Computed values

DFT-r2SCAN gives LuZnGaO<sub>4</sub> (space group #160) a density of 7.42 g cm⁻³, a signed distance to the hull of all other phases (positive above) of 40 meV per atom and a cohesive energy of the solid of 5.44 eV atom⁻¹. DFT-PBEsol gives Y8TiN6 (space group R-3) a density of 5.47 g cm⁻³, a signed distance to the hull of all other phases (positive above) of 96 meV per atom and a N(E<sub>F</sub>) of 0.39 per eV per atom. DFT-r2SCAN predicts that Hf<sub>2</sub>Zr<sub>2</sub>C<sub>3</sub>O (space group #166) has a density of 9.75 g cm⁻³, a signed distance to the hull of all other phases (positive above) of 34 meV per atom, a cohesive energy of the solid of 7.75 eV atom⁻¹ and a N(E<sub>F</sub>) of 0.30 per eV per atom. r2SCAN+D4 gives As<sub>8</sub>S<sub>3</sub> (space group #166) a density of 4.73 g cm⁻³, a signed distance to the hull of all other phases (positive above) of 61 meV per atom and a N(E<sub>F</sub>) of 0.09 per eV per atom. DFT-r2SCAN gives alpha-Zn<sub>3</sub>V<sub>2</sub>O<sub>8</sub> a density of 4.91 g cm⁻³, a signed distance to the hull of all other phases (positive above) of -1 meV per atom and a cohesive energy of the solid of 4.93 eV atom⁻¹. As measured, Zn3V2O8 (Cmce) has a density of 5000 kg/m³. DFT-r2SCAN gives ScRhGa<sub>3</sub> (space group #221) a density of 7.39 g cm⁻³, a signed distance to the hull of all other phases (positive above) of 17 meV per atom, a cohesive energy of the solid of 4.32 eV atom⁻¹ and a N(E<sub>F</sub>) of 0.40 per eV per atom. DFT-r2SCAN predicts that TiV<sub>2</sub>C (space group #65) has a density of 5.44 g cm⁻³, a signed distance to the hull of all other phases (positive above) of 90 meV per atom, a cohesive energy of the solid of 5.84 eV atom⁻¹ and a N(E<sub>F</sub>) of 0.66 per eV per atom. r2SCAN+rVV10 predicts that KNi<sub>3</sub>S<sub>3</sub> (space group #176) has a density of 4.15 g cm⁻³, a signed distance to the hull of all other phases (positive above) of 17 meV per atom, a cohesive energy of the solid of 4.25 eV atom⁻¹ and a N(E<sub>F</sub>) of 0.09 per eV per atom. r2SCAN+rVV10 gives ordered Hg<sub>0.25</sub>Zn<sub>0.75</sub>Te (space group #215) a density of 6.35 g cm⁻³, a signed distance to the hull of all other phases (positive above) of 10 meV per atom and a cohesive energy of the solid of 2.41 eV atom⁻¹. r2SCAN+rVV10 gives Rb2MoO4 (space group C2/m) a density of 4.01 g cm⁻³, a signed distance to the hull of all other phases (positive above) of -141 meV per atom and a cohesive energy of the solid of 5.02 eV atom⁻¹. As measured, it has a density of 3.85 g/cm³. DFT-r2SCAN predicts that Cd4ZnS5 (space group I-4) has a density of 4.66 g cm⁻³, a signed distance to the hull of all other phases (positive above) of 7 meV per atom and a cohesive energy of the solid of 2.89 eV atom⁻¹. DFT-r2SCAN predicts that MgIrO<sub>4</sub> (space group #65) has a density of 7.18 g cm⁻³, a cohesive energy of the solid of 4.83 eV atom⁻¹ and a N(E<sub>F</sub>) of 0.26 per eV per atom.